HSE06 gives triclinic V2O3 (space group P1, triclinic) a largest absolute integrated magnetization in any V atomic sphere of 1.54 Bohr magnetons. Experimentally, V2O3 (phase not stated) has an ordered moment of 1.2 μB (for V, antiferromagnetic phase).